Calculated properties

We ran r2SCAN shifted to the HSE06 gap on Y₃CuSiSe₇ (space group P6₃, hexagonal) and found that its long-wavelength index of refraction is 2.75, its optical permittivity ε_opt is 7.56, its refractive index n (λ = 589 nm) is 2.98, its Δn (long-wavelength limit) is 0.069, its Δn at 589 nm is 0.108 and its E_onset (direct absorption, α = 1/μm) is 2.91 eV.

We ran DFT (r2SCAN) on CaMg₂Au₄Al (space group R-3m, rhombohedral) and found that its position of the reflectivity dip is 550 nm and its reflectivity at the bottom of the spectral dip is 66 %.